HSE06 (partly with r2SCAN force constants) + T-matrix and Boltzmann transport run on 4H-SiC, selenium substituting for carbon, 4H, hex. C lattice site, uncharged, 1E+20 defects/cc (remark: the same calculation in r2SCAN missed its lab check; from a small supercell, whose images affect the defect strongly) finished: lattice thermal conductivity perpendicular to the c axis at 300 K = 181 W m-1 K-1, κL ∥ c at 300 K = 162 W m-1 K-1